First-principles data

DFT (PBEsol) gives rhombohedral ordered Mg0.5Zn0.5SiO3 (space group R3) (remark: doubtful) a directionally averaged hole effective mass (harmonic mean) of 2.393 m_e. DFT (PBEsol) predicts that a (11-20) film of LuLa (about 11 Å thick, with Ca for the outermost La) has an E_vac − EF of 2.84 eV. revPBE+D3 gives an isolated sheet of ordered Al0.75Ga0.25Te0.5Se0.25S0.25 (remark: doubtful: it includes the strain energy of another functional's geometry) a ΔE_mix vs. isostructural 2D Al4Te2SeS and 2D Ga4Te2SeS of 7.767 meV per atom. vdW-DF-cx gives orthorhombic ordered Ta0.5Nb0.5As0.5P0.5 (space group Imm2) (remark: doubtful: it includes the strain energy of another functional's geometry) an E_f of -0.83 eV/atom. r2SCAN+D3(BJ)-ATM predicts that trigonal lanthanum yttriate (LaYO3) (space group P-3m1) has a volume per atom of 14.9 Å³ per atom. DFT (PBEsol) predicts that tetragonal V2MnFe (space group P4/mmm) has a net magnetic moment μ of 0.12 Bohr magnetons per atom. DFT (PBEsol) gives a (110) film of MnCo2Si (about 8 Å thick, with Fe for the outermost Co) a spin polarisation in the vicinity of the Fermi level of 30.55 % and a max. atomic spin moment ms of 2.848 μB. PET-OMat-S+D3(BJ) (machine-learned potential) gives a sheet of BiSb3Se3Te3 (space group Cm) (1 layer) an E_f of -0.18 eV/atom. DFT (PBEsol) gives a neutral S vacancy (next to 1 Cd and 3 Zn) in MgCd2ZnS4 (space group P3m1) (32-atom cell, from the pure elements) a formation enthalpy of 3.22 eV. revPBE predicts that a slab cut parallel to the (0001) plane of Ga13C2 (approximately 12 Å thick, with In on the outermost Ga sites) has an E_vac − EF of 3.19 eV. PET-MAD-S 1.6 (machine-learned potential) predicts that monoclinic ordered PdGe0.25Si0.75 (space group Pm) has a GH of 60.37 GPa, a Young's modulus (Voigt–Reuss–Hill average) of 158.3 GPa, an ω_max(Γ) of the simulation cell of 356.8 1/cm, a Poisson's ratio νH in the Hill approximation of 0.311, an aggregate compressional wave velocity VP of 5.245 km/s and a polycrystalline shear wave velocity of 2.746 km/s. DFT (PBE) predicts that the (11-20) face of α-manganese monotelluride (space group P63/mmc) (6.3 Å thick film) (remark: not the ground state) has a mean nearest-neighbour (NN) spacing of 2.711 Å, a film thickness measured between the outermost atomic centers of 4.514 Å and a minimum interatomic distance of 2.699 Å.